Calculated properties

[SevenNet-0 (machine-learned potential)] monoclinic AlV3O6 (Cm): frequency of the highest optical mode at Γ in the computed cell = 664.5 cm^-1